Computed values

With rev-vdW-DF2, we obtain for hexagonal intermetallic PtNiGa in P6_3/mmc, no. 194 (remark: doubtful: it includes the strain energy of another functional's geometry) a ΔH_f of -0.46 eV atom⁻¹.
Calculations on orthorhombic intermetallic WAg3 in Pmmm, no. 47 with optB86b-vdW (remark: doubtful: it includes the strain energy of another functional's geometry) yield a ΔH_f of 0.56 eV atom⁻¹.
With r2SCAN+SOC, we obtain for orthorhombic scandium gallium nitride (Sc2Ga3N5) in Imm2, no. 44 a ΔH_f of -1.08 eV atom⁻¹.
With PBEsol, we obtain for AuGa4AlSb6 in P3m1 a ΔH_f of -0.06 eV atom⁻¹.
Calculations on rhombohedral SnSi6C7 in R3m, no. 160 with PBEsol yield a ΔH_f of -0.04 eV atom⁻¹.
With PBEsol, we obtain for triclinic BeCdGeSO3 in P1, no. 1 a ΔH_f of -1.55 eV atom⁻¹.
With optPBE-vdW, we obtain for cubic calcium lead fluoride (Ca3PbF8) in Pm-3m, no. 221 a ΔH_f of -3.74 eV atom⁻¹.
Calculations on Rb3LaF6 in C2/m with SevenNet-0 (machine-learned potential) yield a ΔH_f of -3.28 eV atom⁻¹.
Calculations on trigonal ZrSn3S4Se4 in P3m1, no. 156 with r2SCAN+D3(BJ) yield a ΔH_f of -0.77 eV atom⁻¹.
Calculations on monoclinic Ga3B2As4Sb in Cm, no. 8 with r2SCAN yield a ΔH_f of -0.09 eV atom⁻¹.
With r2SCAN+rVV10, we obtain for Ca4ZnO5 in I4 (remark: doubtful: it includes the strain energy of another functional's geometry) a ΔH_f of -2.93 eV atom⁻¹.
With rSCAN, we obtain for hexagonal intermetallic Au3Zn in P-6m2, no. 187 a ΔH_f of -0.09 eV atom⁻¹.
Calculations on Sc2ZnAl3 in R-3m with HSE06 yield a ΔH_f of -0.50 eV atom⁻¹.
With PBEsol, we obtain for tetragonal intermetallic LaTiNi2Zn in I-4m2, no. 119 a ΔH_f of -0.30 eV atom⁻¹.
In the lab, Pt2Si (I4/mmm) shows a formation enthalpy of -213.4 kJ/mol. Calculations on Pt2Si in I4/mmm with PET-OMat-S (machine-learned potential) yield a ΔH_f of -0.72 eV atom⁻¹.
With LDA, we obtain for monoclinic Li2Al2SSe3 in C2, no. 5 a ΔH_f of -1.15 eV atom⁻¹.
Calculations on tetragonal intermetallic YScCu2 in P4/mmm, no. 123 with LDA yield a ΔH_f of -0.24 eV atom⁻¹.
Calculations on monoclinic Li2MgGeSe2S2 in C2, no. 5 with r2SCAN yield a ΔH_f of -1.13 eV atom⁻¹.
With r2SCAN, we obtain for cubic intermetallic Cs3KAu4 in Pm-3m, no. 221 a ΔH_f of -0.28 eV atom⁻¹.
With RPA@r2SCAN, we obtain for orthorhombic intermetallic TaCu2 in Fmmm, no. 69 a ΔH_f of 0.12 eV atom⁻¹.
With SevenNet-l3i5 (machine-learned potential), we obtain for BaSrLa4Zn2O10 in I422 a ΔH_f of -2.80 eV atom⁻¹.
With PBEsol, we obtain for AuInSb2 in P4mm a ΔH_f of 0.08 eV atom⁻¹.
Calculations on tetragonal BaAl2Po4 in I422, no. 97 with PET-MAD-S 1.6 (machine-learned potential) yield a ΔH_f of -0.80 eV atom⁻¹.
With BEEF-vdW, we obtain for tetragonal intermetallic TaNbRu6 in P4/mmm, no. 123 a ΔH_f of -0.17 eV atom⁻¹.
Calculations on rhombohedral scandium indium aluminum nitride (Sc3In3AlN7) in R3m, no. 160 with PBEsol yield a ΔH_f of -0.93 eV atom⁻¹.
Calculations on tetragonal intermetallic Ru2CuAl in P4mm, no. 99 with HSE06 yield a ΔH_f of -0.22 eV atom⁻¹.
Calculations on Cu4Zn2SiGeSe5S3 in P1 with r2SCAN yield a ΔH_f of -0.52 eV atom⁻¹.
Calculations on rhombohedral titanium tantalum vanadium carbide (TiTa2VC3) in R3m, no. 160 with PBEsol yield a ΔH_f of -0.66 eV atom⁻¹.
Calculations on rhombohedral potassium barium indium bromide (KBa2InBr6) in R3, no. 146 with rMS-RPBEl yield a ΔH_f of -1.84 eV atom⁻¹.
With PET-MAD-S 1.6 (machine-learned potential), we obtain for β-Cu2HgI4 in I-42m a ΔH_f of -0.41 eV atom⁻¹.
Calculations on monoclinic magnesium tin lead arsenide (Mg2SnPb3As4) in Pm, no. 6 with PBEsol yield a ΔH_f of -0.20 eV atom⁻¹.
With PBEsol, we obtain for monoclinic Si6CSn5 in C2, no. 5 a ΔH_f of 0.25 eV atom⁻¹.